Simulation summary

KNbTe2 in P63/mmc, #194 by HSE06 → theoretical E_g 1.1 eV
ordered SnSb0.5As1.5 in Imm2, #44 by r²SCAN+rVV10 → theoretical E_g 0.0 eV